compound; space group; case; theory; theoretical bandgap energy [eV]
CuSn2(100) surface; Pnma; 5.3 Å thick film; GGA-PBEsol; 0.00